Crystal	System	Theory	Remark	Segregation energy from the ninth atomic layer to the top atomic layer (a covered site) (negative if favourable) [eV]	Segregation energy from the ninth atomic layer to the top atomic layer (a threefold site next to one anion) (negative if favourable) [eV]	Segregation energy from the ninth atomic layer to the third atomic layer (negative if favourable) [eV]	Segregation energy from the ninth atomic layer to the fifth atomic layer (negative if favourable) [eV]	Segregation energy from the ninth atomic layer to the seventh atomic layer (negative if favourable) [eV]
H-terminated InP(001)-(2×2)	neutral Bi atom on P's site, one H on each dimer, 1.39 nm² cell	ωB97M-V//r2SCAN+rVV10	r2SCAN+rVV10 missed its lab check	0.00	-1.14	-0.64	-0.05	-0.14